First-principles data

At the ωB97M-V/SMD//B3LYP-D4 with no outer waters level, the aqueous [Zr(C₂H₃O₂)(OH)₄(H₂O)]⁻ ion (distorted octahedral, singlet, ligand bound by 1 carboxyl O; ligand, in any protonation state: acetate) shows an IAO partial charge of Zr of 1.68 e, an intrinsic atomic orbital charge on the acetate ligand of -0.63 e, a mean IAO partial charge on the OH ligands of -0.52 e, an IAO charge on the water ligand of 0.05 e and an IAO charge on the most positive H of 0.417 e.

At the ωB97M-V/SMD//B3LYP-D4 with no outer waters level, the aqueous [Zr(C₂O₄)(OH)₃(H₂O)]⁻ ion (distorted octahedral, singlet, ligand bound by 2 carboxyl O; ligand, in any protonation state: oxalate) shows an IAO partial charge of Zr of 1.71 e, an intrinsic atomic orbital charge on the oxalate ligand of -1.45 e, an IAO charge on the water ligand of 0.16 e, a mean IAO partial charge on the OH ligands of -0.47 e and an IAO charge on the most positive H of 0.435 e.